Calculated properties

Q: What does hybrid DFT (HSE06) give for an oxygen divacancy (v_O–v_O) in ZnO (zinc oxide) (charge +1, spin 1/2, about C1 symmetry, nucleus: Zn with 3 O at 1.95 to 1.97 Å, 5.58 Å from the atom with the most spin) (remark: this charge is never the stable one)?
A: The quadrupole coupling constant of ⁶⁷Zn is 22.9 MHz, the η is 0.19, the net unpaired spin inside the atomic Voronoi polyhedron is 0.035 electrons, the atomic s spin population ρs (PAW sphere) is 0.008 electrons and the l = 1 component of the spin population in the atom's PAW sphere is 0.008 electrons.

Q: What does r2SCAN on HSE06 geometries give for a Cr substitutional on Ga (Cr_Ga) in InGaZnO4 (IGZO) in P2/m (Ga and Zn ordered in rows, charge 0, spin 3/2, about Cs symmetry, nucleus: Zn with 4 O at 1.98 to 2.01 Å, 3.35 Å from the atom with the most spin, mean of 2 alike)?
A: The quadrupole coupling constant of ⁶⁷Zn is -6.32 MHz and the net unpaired spin inside the atomic Voronoi polyhedron is 0.004 electrons.